DFT results

According to GGA-PBE, AsAl2BN4 (Pm, #6) has a mean distance from the As site to its 4 nearest neighbours of 2.065 Å.

According to GGA-PBE, ordered In0.25Ga0.5Al0.25As (Pm, #6) has a mean distance from the As site to its 4 nearest neighbours of 2.537 Å.

At the GGA-PBEsol level, ordered Ga0.25Al0.75As0.25Sb0.75 (Cm, #8) shows a mean distance from the As site to its 4 nearest neighbours of 2.509 Å.

At the GGA-PBEsol level, quartz-type AlAsO4 (remark: doubtful) shows a mean distance from the As site to its 4 nearest neighbours of 1.697 Å.

At the r²SCAN level, GaAl5As6 (Cm, #8) shows a mean distance from the As site to its 4 nearest neighbours of 2.458 Å.

At the GGA-PBEsol level, ordered In0.375Ga0.625As (Pm, #6) shows a mean distance from the As site to its 4 nearest neighbours of 2.524 Å.

According to GGA-PBEsol, Ga2NAs (Cm) has a mean distance from the As site to its 4 nearest neighbours of 2.409 Å.

At the GGA-PBEsol level, InAl2As3 (Cm) shows a mean distance from the As site to its 4 nearest neighbours of 2.518 Å.

At the GGA-PBE level, ordered In0.75Ga0.25As (Cm, #8) shows a mean distance from the As site to its 4 nearest neighbours of 2.635 Å.

At the DFT-LDA level, ordered Ga0.75Al0.25As (Cm, #8) shows a mean distance from the As site to its 4 nearest neighbours of 2.432 Å.

At the GGA-PBEsol level, As2GaN3 (Pm) shows a mean distance from the As site to its 4 nearest neighbours of 2.164 Å.

According to GGA-PBEsol, In2Al2P3As (Pm) has a mean distance from the As site to its 4 nearest neighbours of 2.526 Å.

At the GGA-PBE level, ordered In0.6Ga0.2Al0.2As (Cm, #8) shows a mean distance from the As site to its 4 nearest neighbours of 2.603 Å.